DFT results

Formula & Symmetry & Functional & Remark & ω$_{max}$(Γ) [cm^-1] \\
\hline
Fe2GeO5 & Cmcm & SevenNet-l3i5 (machine-learned potential) & without LO-TO splitting & 743 \\
Ca2CdI6 & C2/m & PET-MAD-S 1.6+D3(BJ) (machine-learned potential) & without LO-TO splitting & 212 \\
LaIr2PdAl4 & R-3m & GGA-PBEsol & without LO-TO splitting & 342 \\
VCr$_{4}$Al & P4/mmm & GGA-PBEsol & without LO-TO splitting & 364 \\
Pd$_{2}$AuCu$_{3}$ & P4/mmm & PET-OMAD-S (machine-learned potential) & without LO-TO splitting & 216 \\
Ta$_{2}$AuAl & I4/mmm & GGA-PBEsol & without LO-TO splitting & 312 \\
V$_{2}$W & P6$_{3}$/mmc & MACE-MPA-0 (machine-learned potential) & without LO-TO splitting & 262 \\
ScAg$_{2}$InO$_{4}$ & P$\bar{3}$m1 & MACE-MPA-0 (machine-learned potential) & without LO-TO splitting & 588 \\